First-principles data

crystal	symmetry	theory	remark	ΔEf [eV atom⁻¹]
FeNi3	I4/mmm, No. 139	DFT (PBEsol)	-	-0.08
La3Pd4Ga4	Immm, No. 71	HSE06 hybrid DFT	-	-0.95
TaCoIr	P6_3/mmc, No. 194	MACE-MPA-0 (machine-learned potential)	-	-0.49
ordered W0.5Mo0.5P1.25As0.75	Cm, No. 8	optB88-vdW	doubtful: it includes the strain energy of another functional's geometry	-0.27
Ti2TaAl	P4/mmm	HSE06 hybrid DFT	-	-0.23
Ca2AuCu4As3	P-4m2, No. 115	PET-OMAD-S (machine-learned potential)	-	-0.49
Hf6CuTe2	P-62m, No. 189	SG4	-	-0.45
C6HCl2N3O6	C2, No. 5	DFT-LDA	doubtful: it includes the strain energy of another functional's geometry	-0.25